DFT results

amorphous Zn2SiO4, reaction Si-O + NH3 → Si-NH2 + H-O of one molecule with one Si-O bond, at one 1.64 Å bond picked as typical, with the attacked Si bonded to 4 O, and the leaving O to 1 Si and 2 Zn at angles of 121° and 125° to the bond by transition-state theory on r2SCAN+rVV10 (remark: not checked against measurements; a learned potential made the glass; other bonds change too; the search is unsure in glasses with a metal; the highest of 2 saddles; includes the molecule's move from another atom, where it may react more easily; rough, as the saddle's unstable mode wasn't resolved; a higher saddle may lie on the way; no tunnelling or back reaction) => base-10 logarithm of the unimolecular rate constant in s⁻¹ for reaction of the pre-reactive complex at 400 °C 3.6, base-10 logarithm of the unimolecular rate constant in s⁻¹ for reaction of the pre-reactive complex at 900 °C 7.7
inward diffusion of O at the Ru(10-10) surface, the most weakly bound atom of an adsorbed layer of 4.3 O atoms/nm² (3 per cell), with the others left on the surface, from its most stable site on the surface to that up to 2.15 Å deep by r2SCAN+rVV10 + harmonic transition-state theory on rescaled rev-vdW-DF2 geometries and vibrations (remark: not checked against measurements; rough, as the saddle is mainly a motion of other atoms; the saddle leads to a state with another adatom moved) => rate constant at 200 °C expressed as log₁₀(k/s⁻¹) -23.2, rate constant at 300 °C expressed as log₁₀(k/s⁻¹) -16.9, rate constant at 400 °C expressed as log₁₀(k/s⁻¹) -12.4
diffusion of F toward the bulk at the Al/Co-terminated CoAl(110) surface, the most weakly bound atom of an adsorbed layer of 10.3 F atoms/nm² (7 per cell), with the others left on the surface, from its most stable site on the surface to that 2.15 to 4.3 Å deep by rev-vdW-DF2 + harmonic transition-state theory (remark: not checked against measurements; magnetic, but relaxed without spin; metastable, as a structure with another adatom moved lies lower; the saddle leads to a state with another adatom moved) => rate constant at 200 °C expressed as log₁₀(k/s⁻¹) -29.2, rate constant at 300 °C expressed as log₁₀(k/s⁻¹) -21.9, rate constant at 400 °C expressed as log₁₀(k/s⁻¹) -16.8
inward diffusion of B at the Al-terminated NiAl(100) surface, 1.5 B atoms/nm², from its most stable site up to 2.15 Å deep to that 2.15 to 4.3 Å deep by BEEF-vdW + harmonic transition-state theory on rescaled rev-vdW-DF2 geometries and vibrations (remark: not checked against measurements; a host atom moved far off its site; metastable, as a structure with a displaced host atom lies lower; run without spin, though it may be magnetic; a lower route may have been missed) => rate constant at 200 °C expressed as log₁₀(k/s⁻¹) 3.4, rate constant at 300 °C expressed as log₁₀(k/s⁻¹) 5.1, rate constant at 400 °C expressed as log₁₀(k/s⁻¹) 6.2
outward C diffusion at W(100), carbon at 1.2 atoms/nm², resurfacing from the most favorable site at most 2.15 Å deep to the most favorable surface site by RPBE + harmonic transition-state theory on rescaled rev-vdW-DF2 geometries and vibrations (remark: the same calculation in rev-vdW-DF2 missed its lab check) => rate constant at 200 °C expressed as log₁₀(k/s⁻¹) 6.7, rate constant at 300 °C expressed as log₁₀(k/s⁻¹) 7.8, rate constant at 400 °C expressed as log₁₀(k/s⁻¹) 8.6
O out-diffusion at Si-terminated IrSi(011), axes b < a < c, O adlayer of 10.2 atoms/nm² (8 per cell), minimum-energy site ≤ 2.15 Å deep → minimum-energy surface site, for the most weakly bound atom with the rest left on the surface by RPBE + harmonic transition-state theory on rescaled rev-vdW-DF2 geometries and vibrations (remark: not checked against measurements; the layer reconstructs the surface, and other reconstructions may be lower; a whole plane shifted sideways, so it may depend on the slab's size; the highest saddle may be that of a move along the surface; the saddle leads to a state with a displaced host atom) => rate constant at 200 °C expressed as log₁₀(k/s⁻¹) -2.5, rate constant at 300 °C expressed as log₁₀(k/s⁻¹) 0.2, rate constant at 400 °C expressed as log₁₀(k/s⁻¹) 2.1
CaMgSi₂O₆ (amorphous), reaction Si-O + HF → Si-F + H-O of one molecule with one Si-O bond, at a typical Si–O–Si linkage of 121°, breaking bond 1.65 Å, target Si bonded to 4 O, leaving O to 2 Si by transition-state theory on r2SCAN+rVV10 (remark: not checked against measurements; a learned potential made the glass; other bonds change too; the search is unsure in glasses with a metal; includes the molecule's move from another atom, where it may react more easily; rough, as the saddle's unstable mode wasn't resolved; no tunnelling or back reaction) => base-10 logarithm of the unimolecular rate constant in s⁻¹ for reaction of the pre-reactive complex at 400 °C -1.0, base-10 logarithm of the unimolecular rate constant in s⁻¹ for reaction of the pre-reactive complex at 900 °C 4.9
N migration at Mo(100) (toward the bulk), N_ads → N_sub for the weakest-bound of 4 adatoms per cell (5.0 atoms nm⁻²), minimum-energy sites, subsurface site taken within the first 2.15 Å, coadsorbates staying on the surface by RPBE + harmonic transition-state theory on rescaled rev-vdW-DF2 geometries and vibrations (remark: not checked against measurements) => rate constant at 200 °C expressed as log₁₀(k/s⁻¹) -12.7, rate constant at 300 °C expressed as log₁₀(k/s⁻¹) -8.3, rate constant at 400 °C expressed as log₁₀(k/s⁻¹) -5.2
outward F diffusion at Pd(111), the most weakly bound atom of an adsorbed layer of 5.0 F atoms/nm² (3 per cell), with the others left on the surface, from its most stable site 2.15 to 4.3 Å deep to that on the surface by RPBE + harmonic transition-state theory on rescaled rev-vdW-DF2 geometries and vibrations (remark: not checked against measurements; a host atom moved far off its site; the saddle leads to a state with a displaced host atom) => rate constant at 200 °C expressed as log₁₀(k/s⁻¹) 7.5, rate constant at 300 °C expressed as log₁₀(k/s⁻¹) 8.5, rate constant at 400 °C expressed as log₁₀(k/s⁻¹) 9.2
MgAl₂O₄ (amorphous), reaction Al-O + HF → Al-F + H-O of one molecule with one Al-O bond, for cleavage of an individual 1.76 Å Al–O bond chosen for a low-lying transition state, target Al bearing 4 O, departing O shared by 2 Al and 1 Mg at 109° and 151° to that bond by transition-state theory on r2SCAN+rVV10 (remark: not checked against measurements; a learned potential made the glass; other bonds change too; the search is unsure in glasses with a metal; includes the molecule's move from another atom, where it may react more easily; rough, as the saddle's unstable mode wasn't resolved; the attacked bond doesn't fully break; a higher saddle may lie on the way; no tunnelling or back reaction) => base-10 logarithm of the unimolecular rate constant in s⁻¹ for reaction of the pre-reactive complex at 400 °C 11.7, base-10 logarithm of the unimolecular rate constant in s⁻¹ for reaction of the pre-reactive complex at 900 °C 12.1
La₂Si₂O₇ (amorphous), reaction Si-O + HF → Si-F + H-O of one molecule with one Si-O bond, at one 1.64 Å bond selected for low product energy, attacked Si coordinated by 4 O, leaving O by 1 Si and 2 La, its other bonds at 96° and 108° to the breaking bond by transition-state theory on r2SCAN+rVV10 (remark: not checked against measurements; a learned potential made the glass; other bonds change too; the search is unsure in glasses with a metal; the highest of 2 saddles; includes the molecule's move from another atom, where it may react more easily; rough, as the saddle's unstable mode wasn't resolved; a higher saddle may lie on the way; no tunnelling or back reaction) => base-10 logarithm of the unimolecular rate constant in s⁻¹ for reaction of the pre-reactive complex at 400 °C 3.8, base-10 logarithm of the unimolecular rate constant in s⁻¹ for reaction of the pre-reactive complex at 900 °C 7.4
H migration toward the Si/Ti-terminated (210) face of TiSi from just beneath it, axes b < c < a, 1.0 H atoms/nm², from its most stable site 2.15 to 4.3 Å deep to that up to 2.15 Å deep, no tunneling by r2SCAN+rVV10 + harmonic transition-state theory on rescaled rev-vdW-DF2 geometries and vibrations (remark: not checked against measurements) => rate constant at 200 °C expressed as log₁₀(k/s⁻¹) 5.6, rate constant at 300 °C expressed as log₁₀(k/s⁻¹) 6.9, rate constant at 400 °C expressed as log₁₀(k/s⁻¹) 7.9